Computed values

r2SCAN+rVV10 predicts that KCaRhCl6 (space group P-31c) has a Cl quadrupolar coupling constant CQ (absolute value) of 36.0 MHz and a highest Cl NQR frequency of 18.2 MHz.
r2SCAN+rVV10 predicts that AlOCl (space group Pmmn) has an O quadrupolar coupling constant CQ (absolute value) of 1.09 MHz, a highest O NQR frequency of 0.293 MHz, an EFG Vzz (Cl) of -9.37 ×10²¹ V/m², an EFG asymmetry parameter η at the Cl site of 0.18, a Cl quadrupolar coupling constant CQ (absolute value) of 18.5 MHz and a highest Cl NQR frequency of 9.31 MHz.